[DFT-r2SCAN] CuPSe in Pnma: volume = 19.3 Å³/atom
[DFT-r2SCAN] hexagonal RbBaBi (10-11) surface in P-62m: surface energy = 0.34 J/m2
[r2SCAN+rVV10] rhombohedral germanium selenide in R3m: net magnetic moment = 0.00 μB/atom
[r2SCAN+rVV10] tetragonal Nb2Fe2SnTe in P-4m2, temperature: 300: lattice thermal conductivity along c at 300 K by the Boltzmann equation in r2SCAN = 23.05 W/(m K)
[r2SCANh] orthorhombic In4S3 in Cmc2_1: formation energy = -0.61 eV/atom
[DFT-r2SCAN] orthorhombic Cu2In5O4Cl4 in Pmmn: contrast of the reflectance between polarisations at 555 nm = 23 points
[r2SCAN+rVV10] rhombohedral PbGeTe2 (01-12) surface in R3m: surface energy = 0.36 J/m2
[DFT-r2SCAN] monoclinic Al3BS6 (110) surface in P2_1/c (remark: perhaps lowered by a distortion): surface energy = 0.44 J/m2